Crystal & Symmetry & System & Method & Remark & Result \\
\hline
HfZrO₄ & P1̄, triclinic & Al at the Zr position (AlZr), atomically ordered alloy & r2SCAN & - & aluminum Bader net charge at a total defect charge of +1 2.60 e; aluminum Bader net charge at a total defect charge of -1 2.59 e \\
β-Si₃N₄ & - & Rh at the Si position (RhSi) & r2SCAN with HSE06 band edges & a charge may not be stable; the carriers may be the host's own; a further charge may be stable & lowest stable net charge -5 e \\
rhombohedral Ni₃S₂ & - & DFT-r2SCAN optimised crystal structure & HSE06 & - & Fermi velocity averaged over the Fermi surface 5.11 ×10⁵ m/s \\
surface reaction HCOOH(ads) → CHOH(ads) + O(ads) on Ru(0001) precovered with 1.3 ethylcyclopentadienyl groups per nm² & - & cell cross-section 1.59 nm^2 & harmonic transition-state theory on r2SCAN+rVV10//rev-vdW-DF2 & the same calculation in rev-vdW-DF2 missed its lab check on clean surfaces' barriers; an adsorbed state may be short-lived & log10 of the backward rate constant in site⁻¹ s⁻¹ at 300 °C and unit coverages 1.6 \\
isolated Rh⁰–Pt⁰ atom pair & - & lowest-energy state found, separate α and β spatial orbitals & scalar-relativistic r2SCAN & - & Nα − Nβ at R = 0.4 Å 5; Nα − Nβ at R = 0.5 Å 1; Nα − Nβ at R = 0.6 Å 3; Nα − Nβ at R = 0.7 Å 3; Nα − Nβ at R = 0.8 Å 3; Nα − Nβ at R = 0.9 Å 3 \\
non-crystalline In–Ga–Zn oxide with [In]:[Ga]:[Zn] = 1:3:2 & - & Ga atom (bonded to 4 O; 3.32 Å from the defect) at interstitial H (charge -1; as a hydroxyl; nearest metals Ga at 2.3 Å, Zn at 2.6 Å, Ga at 2.7 Å, Zn at 2.9 Å and Zn at 3.3 Å) & LAK on r2SCAN geometries & such values missed their lab check; a learned potential made the glass; metals trap two of the electrons, and in HSE06 such forms are almost never as stable as charge +1 & ⁷¹Ga C_Q 11.9 MHz \\
the aqueous oxidation of the Si-Si bond of SiF2-Si on an edge of a ten-atom cage cut from silicon and capped with H, as on a (100) face (a cluster model of silicon) by H2O2 & - & 3 further explicit waters, etchant at 1 mol/L, multistep oxidation & ωB97M-V/SMD//B3LYP-D4 & this method missed its lab check; in ωB97M-V/SMD it lies below a neighboring minimum, so is no barrier from that side & ΔG_TS1 referenced to the separate reactants (Si–O bond making and H transfer, T = 25 °C) 33.3 kJ mol⁻¹ \\
monoclinic Ga₂O₃ & - & oxygen divacancy (VO–VO), charge 0, on the O site with 3 Ga at 1.84 to 1.94 Å, atom: Ga with 3 O at 1.89 to 1.93 Å and 1 Ga at 2.49 Å, 1.6 Å from the defect & r2SCAN & the vacancy's electrons may be shared out unevenly & QTAIM atomic charge of Ga in the ground state 1.32 e; Ga Bader charge variation ΔQ with respect to the perfect lattice -0.59 e \\
gaseous AuMe3(C2Me2) & - & C2Me2: 2-butyne & PBE0-D3(BJ) & - & shortest Au-C bond in the coordination sphere of the central atom 2.030 Å; longest Au–C distance from central atom to ligand 2.374 Å; partial charge on the central Au from IAO population analysis 1.00 e; q(Au) of the central atom from Bader analysis 0.44 e \\
ZB InP & - & Nb at the In position (NbIn) & HSE06 & less sure for a partly filled d or f shell; a charge may not be stable & trap level Et − Ev (2+/+) 0.20 eV; trap depth Ec − Et (2+/+) 1.22 eV \\
glassy GeO₂ & - & reaction Ge-O + H2O → Ge-OH + H-O of one molecule with one Ge-O bond, single typical site: bond length 1.75 Å, Ge under attack with 4 O neighbors, departing O with 2 Ge neighbors and a bond angle of 122° & rev-vdW-DF2 on r2SCAN+rVV10 geometries & barely checked against measurements; a learned potential made the glass; probably about 0.2 eV too low, to judge by coupled cluster on molecules; the attacked bond doesn't fully break & ETS (vs. free gas + empty glass) 0.93 eV \\
amorphous InGaZnO4 & - & Ga atom (bonded to 4 O; 3.18 Å from the defect) at interstitial H (charge -1; as H on metal; nearest metals Ga at 1.7 Å, Zn at 1.8 Å, Ga at 2.9 Å, Zn at 2.9 Å and Ga at 3.2 Å) & r2SCAN & not checked against measurements; a learned potential made the glass; usually not the lowest form at this charge; without the cell's charged background, about 0.2 eV higher per unit of positive charge; with the core hole its sign may differ & initial-state Ga 1s core-level binding energy shift relative to the Ga average in the defect-free film 0.00 eV; Ga 1s binding energy shift in the initial-state approximation, relative to the same atom without the defect -0.06 eV \\